When Zr2AlN [R-3m, rhombohedral] is calculated with SevenNet-0 (machine-learned potential), the formation energy is -1.09 eV per atom. When ScAuGaAl4 [P4/mmm, tetragonal] is calculated with GGA-PBEsol, the volume is 17.6 Å³ per atom.